Simulation summary

Crystal; Space group; Case; Functional; Mean electron mass [m_e]
AlCl3; C2/m; sheet, 3 layers; r2SCAN+D3(BJ); 1.11
Mg3ZnSnSiO8; R3m; -; r2SCAN; 0.33